Calculated properties

formula	symmetry	case	theory	remark	result
MnP-type RhAs	-	(100) face, 8.4 Å thick	DFT-LDA	-	average DOS within approximately ±0.2 eV of the Fermi level 0.654 states/eV per atom
tetragonal PtRu	P4/nmm, tetragonal	(110) face, 3.8 Å thick	HSEsol	-	average DOS within approximately ±0.2 eV of the Fermi level 0.775 states/eV per atom
monoclinic Sn₂VS₄Se₂	C2/m, monoclinic	2D form, 2L	DFT-LDA	-	average DOS within approximately ±0.2 eV of the Fermi level 0.453 states/eV per atom; spin polarization near EF 73.03 %; max. atomic spin moment ms 0.995 Bohr magnetons
trigonal Sn₂GeSi	P-3m1, trigonal	(10-10) face, 11.0-Å-thick slab passivated with hydrogen	DFT-LDA	-	average DOS within approximately ±0.2 eV of the Fermi level 0.044 states/eV per atom
HfTiNbSn	-	(110) film, about 12 Å thick	HSE12+SOC	-	average DOS within approximately ±0.2 eV of the Fermi level 0.549 states/eV per atom
orthorhombic Au₅Ta	Amm2, orthorhombic	(010) face, 8.4 Å thick	DFT-LDA	doubtful: the cells may differ in a second way, such as a distortion that only some of them made, so their differences needn't come from the stated change	average DOS within approximately ±0.2 eV of the Fermi level 0.460 states/eV per atom
Pt2Te	P63/mmc	(0001) surface, 4.3 Å film	HISS	-	average DOS within approximately ±0.2 eV of the Fermi level 0.503 states/eV per atom
tetragonal VHfGe	P4/nmm, tetragonal	(001) face, 21.6 Å thick	r2SCAN meta-GGA	-	average DOS within approximately ±0.2 eV of the Fermi level 0.697 states/eV per atom
tetragonal AlZn₃Zr₄	P4/mmm, tetragonal	(110) face, 8.6 Å thick	DFT (PBEsol)	-	average DOS within approximately ±0.2 eV of the Fermi level 0.953 states/eV per atom
tetragonal Al₃CuAg₃	I4mm, tetragonal	(110) face, 6.3 Å thick	vdW-DF-cx	doubtful	average DOS within approximately ±0.2 eV of the Fermi level 0.344 states/eV per atom
ScTaGa	P4/nmm	(001) surface, 14.9 Å film	PBEsol+SOC	doubtful	average DOS within approximately ±0.2 eV of the Fermi level 0.576 states/eV per atom
Co3Pt3Ni2	Immm	(100) surface, 7.3 Å film	DFT (PBEsol)	-	average DOS within approximately ±0.2 eV of the Fermi level 1.311 states/eV per atom; spin polarization near EF -68.39 %; max. atomic spin moment ms 1.993 Bohr magnetons
Ru2Co	P-3m1	(0001) surface, 12.6 Å film	DFT (PBEsol)	-	average DOS within approximately ±0.2 eV of the Fermi level 1.573 states/eV per atom; spin polarization near EF -6.04 %; max. atomic spin moment ms 0.928 Bohr magnetons
monoclinic Ga₂In₂La₃	C2/m, monoclinic	(010) face, 6.2 Å thick	optB88-vdW	-	average DOS within approximately ±0.2 eV of the Fermi level 0.968 states/eV per atom
SrAu3	R-3m	(11-20) surface, 11.7 Å film	BLYP	-	average DOS within approximately ±0.2 eV of the Fermi level 0.330 states/eV per atom
orthorhombic AlLuSi	Cmcm, orthorhombic	(100) face, 7.9 Å thick	HSE06 hybrid DFT	doubtful	average DOS within approximately ±0.2 eV of the Fermi level 0.383 states/eV per atom
RuV	-	(110)-oriented film, ~13 Å thick, outermost Ru replaced by Pt	DFT (PBEsol)	-	average DOS within approximately ±0.2 eV of the Fermi level 1.086 states/eV per atom
BaCaZn	C2/m	(010) surface, 8.9 Å film	HSE06 hybrid DFT	-	average DOS within approximately ±0.2 eV of the Fermi level 0.815 states/eV per atom
orthorhombic ReUB₄	Cmmm, orthorhombic	(010) face, 13.9 Å thick	DFT (PBEsol)	-	average DOS within approximately ±0.2 eV of the Fermi level 0.694 states/eV per atom
orthorhombic PdLa₃	Pnma, orthorhombic	(100) face, 10.8 Å thick	HISS	-	average DOS within approximately ±0.2 eV of the Fermi level 1.008 states/eV per atom
BaAg3In	I4mm	(100) surface, 7.5 Å film	r2SCAN meta-GGA	-	average DOS within approximately ±0.2 eV of the Fermi level 0.577 states/eV per atom
Nb2NiAl3	P63/mmc	(10-10) surface, 8.9 Å film	SOGGA	-	average DOS within approximately ±0.2 eV of the Fermi level 0.661 states/eV per atom
tetragonal Hf₂CN	P4/nmm, tetragonal	(110) face, 9.1 Å thick	mBEEF	-	average DOS within approximately ±0.2 eV of the Fermi level 0.137 states/eV per atom
orthorhombic Zn₂NiSc₃	Cmmm, orthorhombic	(010) face, 13.7 Å thick	DFT (PBEsol)	doubtful	average DOS within approximately ±0.2 eV of the Fermi level 0.790 states/eV per atom